Simulation summary

The recoil ejection of Cl from the surface of initially clean m-HfO$_2$($\bar{1}$11) carrying 0.8 added HCl per nm² (6.194 eV primary knock-on atom Cl in the topmost position, 3 Cl–Hf bonds to the slab, directed along the normal toward vacuum, 1.31 nm² cell, 0 K, one simulation) was studied in r²SCAN molecular dynamics, where its maximum attractive force on the departing Cl atom equals 1.77 eV/Å, its upward shift of the chlorine atom where the force is largest equals 0.75 Å, its θ$_{exit}$ (from the surface normal, as the Cl comes clear) equals 2 deg, its parallel kinetic energy E$_∥$ of Cl on clearing the surface equals 0.00 eV, its slab kinetic energy at the moment of Cl escape equals 0.20 eV and its Δr$_{max}$ of the slab atoms as the ejected Cl comes clear equals 0.41 Å.
The recoil ejection of Cl from the surface of rearranged form of amorphous Si3N4 with NH2 and NH, then modified (added HCl: 3.4 per nm²) (kick along the outward normal to the Cl atom, which has no covalent bonds to the surface and lies 1.36 Å below the highest atom, 1.16 nm² cell at 0 K, one trajectory after a recoil of 5.67 eV) was studied in r²SCAN molecular dynamics (remark: a learned potential made the glass), where its maximum attractive force on the departing Cl atom equals 0.75 eV/Å, its upward shift of the chlorine atom where the force is largest equals 1.52 Å, its θ$_{exit}$ (from the surface normal, as the Cl comes clear) equals 4 deg, its parallel kinetic energy E$_∥$ of Cl on clearing the surface equals 0.02 eV, its slab kinetic energy at the moment of Cl escape equals 0.07 eV and its Δr$_{max}$ of the slab atoms as the ejected Cl comes clear equals 0.42 Å.